* ordered Mg₀.₂₅Cd₀.₂₅Hg₀.₅Te₀.₃₇₅Se₀.₆₂₅ (I4mm): HSE06 (remark: doubtful: it includes the strain energy of another functional's geometry) formation energy referenced to the P4mm phases of MgCdHg₂Te₄ and MgCdHg₂Se₄ 43.10 meV atom⁻¹
* Mg2Cd2Hg4TeSe7 (I4mm): PBEsol (remark: doubtful: the cell and its end members may not have kept one structure) formation energy referenced to the P4mm phases of MgCdHg₂Te₄ and MgCdHg₂Se₄ 28.73 meV atom⁻¹